Calculated properties

Crystal	Space group	System	Functional	Remark	Result
CN	Pnnm, orthorhombic	at 8 GPa	DFT-HSE06	-	d_max from N to its first coordination shell 1.458 Å; volumetric change -2.081 %
Hg3WN4	I-42m	-1% uniaxial strain along [001]	DFT-r2SCAN	doubtful: a label or description may not fit the structure that was computed	d_max from N to its first coordination shell 1.881 Å
Si3N	Cmmm	-	r²SCAN+rVV10	-	d_max from N to its first coordination shell 1.109 Å
C2H9N4O4P	Cc	at 3 GPa	HSE06+D3	-	d_max from N to its first coordination shell 1.033 Å; volumetric change -10.96 %
CrHf3N6Zr2	P2/m, monoclinic	-1% uniaxial strain along [100]	DFT-PBEsol	-	d_max from N to its first coordination shell 2.303 Å; average strain perpendicular to the loading direction 0.333 %
Ba2H3N3Sr4	C2/m, monoclinic	+1.5% biaxial strain in the (010) plane	DFT-HSE06	-	d_max from N to its first coordination shell 2.695 Å; strain perpendicular to the (010) plane -0.645 %
AsIn4N2P	Pmm2, orthorhombic	at 3 GPa	DFT-r2SCAN	-	d_max from N to its first coordination shell 2.225 Å; volumetric change -3.081 %
AgC4N3	Ima2	at 4 GPa	rev-vdW-DF2	-	d_max from N to its first coordination shell 1.170 Å; volumetric change -13.11 %
C9H8ClNO3	P-1, triclinic	at 3 GPa	HSE06+D3	-	d_max from N to its first coordination shell 1.372 Å; volumetric change -14.82 %
C18H4I4N4S4	P-1, triclinic	at 6 GPa	r²SCAN+rVV10	-	d_max from N to its first coordination shell 1.361 Å; volumetric change -19.80 %
C14H8N2Se3	Pca21, orthorhombic	at 8 GPa	HSE06+D3	-	d_max from N to its first coordination shell 1.322 Å; volumetric change -25.01 %
β-Y2NCl3	C2/m	+2.4% uniaxial strain along [010]	DFT-r2SCAN	-	d_max from N to its first coordination shell 2.317 Å; average strain perpendicular to the loading direction -0.774 %
C5H5NTe3	P-1, triclinic	at 4.5 GPa	rVV10	-	d_max from N to its first coordination shell 1.385 Å; volumetric change -16.99 %
Zr3Ti3C2N4	Pmm2	+2.4% uniaxial strain along [010]	DFT-r2SCAN	-	d_max from N to its first coordination shell 2.293 Å; average strain perpendicular to the loading direction -0.447 %
B3In3N4P2	Amm2, orthorhombic	at 15 GPa	r²SCAN+D3(BJ)	-	d_max from N to its first coordination shell 1.566 Å; volumetric change -19.81 %